Calculated properties

According to PBEsol, Y4PbPTe2 (Imma) has a formation energy of -1.2 eV/atom.
According to r2SCAN, orthorhombic LaLuO3 ((100) biaxial strain, ε = -3.6%) has a volume of 14 Å³/atom.
At the PBEsol level, Tl2NbO3F (I4mm) (-1.5% uniaxial strain along [100], other dimensions held) (remark: doubtful) shows a hole mass (harmonic mean over directions) of 0.829 m_e.
At the SOGGA level, Ni4Cu5Al3 (P3m1) (remark: doubtful: it includes the strain energy of another functional's geometry) shows a formation energy of -0.3 eV/atom.
At the rev-vdW-DF2 level, InB2N2As (Fmm2) shows a volume of 14 Å³/atom.
At the r2SCAN level, RuNiCu (Imm2) (+1.6% uniaxial deformation along [010]) shows a volume of 12 Å³/atom.
At the HSE06+D3 level, C12Cl8N4S2 (C2/m) shows a volume of 18 Å³/atom.
According to HISS, K2NiPbO4 (P2/m) (↑↓↑↓ spin stacking of (100) planes) has a calculated band gap of 3.2 eV.
At the r2SCAN level, FeBiO4 (I41/a) (under 3 GPa) shows a lattice constant a of 5.073 Å, a lattice constant c of 11.12 Å, a density of 7.630 g/cm³, a mean distance to the nearest neighbour of 1.835 Å, a shortest distance from Fe to its first shell of neighbours of 1.753 Å and a longest distance from Fe to its first shell of neighbours of 1.753 Å.
At the HSE06 level, ScInS3 (P2/m) shows a calculated smallest direct gap of 1.716 eV and a hole mass (harmonic mean over directions) of 1.278 m_e.
According to r2SCAN+rVV10, TiNi5Cu2 (I4/mmm) ((001) biaxial strain, ε = -1.6%) (remark: doubtful: the average over energy may be far from the value at the Fermi level itself, and can even change the other way) has a density of states within about 0.2 eV of the Fermi level of 0.719 states/eV per atom.
At the PBEsol level, V3Fe4Ga (Pmmm) shows a magnetic moment of 0.2 μB/atom.
According to HSE06, ordered Mg0.4Zn0.6Te (Imm2) has a calculated band gap of 2.5 eV.
According to r2SCAN, Tl2SbBi (P-4m2) has a bulk modulus of 34 GPa.
According to PET-OMat-S (machine-learned potential), In4Al3Sb7 (R3m) (ordered R3m structure with 43% unlike-atom pairs) has a volume of 34 Å³/atom.
According to PBEsol, NiVO4 (C2/m) (remark: doubtful) has a bulk modulus of 168 GPa.